rhombohedral Ti₃CrMg₂S₈ (R3̄m) was studied in r²SCAN, where its worst-axis resistivity scaling figure of merit ρ0 × λ equals 57.8 ×10⁻¹⁶ Ω m² and its transport spin polarisation equals 100 %.
tetragonal ZnRh₄Y₂Ge₃ (P4̄m2) was studied in r²SCAN, where its worst-axis resistivity scaling figure of merit ρ0 × λ equals 26.2 ×10⁻¹⁶ Ω m².
ScTi2Co2 (I4/mmm) was studied in r²SCAN, where its worst-axis resistivity scaling figure of merit ρ0 × λ equals 16.9 ×10⁻¹⁶ Ω m².
orthorhombic Pd₂RhMg₈ (Immm) was studied in r²SCAN, where its worst-axis resistivity scaling figure of merit ρ0 × λ equals 18.5 ×10⁻¹⁶ Ω m².
Hf4IrCu (P4/mmm) was studied in r²SCAN, where its worst-axis resistivity scaling figure of merit ρ0 × λ equals 36.9 ×10⁻¹⁶ Ω m².
Within r²SCAN, Ca2IrBiN (P4/mmm) is found to have a worst-axis resistivity scaling figure of merit ρ0 × λ of 27.7 ×10⁻¹⁶ Ω m².
Within r²SCAN, Ca6Pd2Si (P-62m) is found to have a worst-axis resistivity scaling figure of merit ρ0 × λ of 30.3 ×10⁻¹⁶ Ω m².
Within r²SCAN, tetragonal Cr₃B₂ (P4/mbm) is found to have a worst-axis resistivity scaling figure of merit ρ0 × λ of 16.6 ×10⁻¹⁶ Ω m² and a transport spin polarisation of -27 %.
tetragonal Co₂PrAs₂ (I4/mmm) was studied in r²SCAN, where its worst-axis resistivity scaling figure of merit ρ0 × λ equals 18.1 ×10⁻¹⁶ Ω m² and its transport spin polarisation equals 36 %.
CaWB4 (P6/mmm) was studied in r²SCAN, where its worst-axis resistivity scaling figure of merit ρ0 × λ equals 41.7 ×10⁻¹⁶ Ω m².
tetragonal In₂AuPd₉ (P4/mmm) was studied in r²SCAN, where its worst-axis resistivity scaling figure of merit ρ0 × λ equals 14.0 ×10⁻¹⁶ Ω m².
monoclinic Zr₅O₂N₅ (C2/m) was studied in r²SCAN, where its worst-axis resistivity scaling figure of merit ρ0 × λ equals 165 ×10⁻¹⁶ Ω m².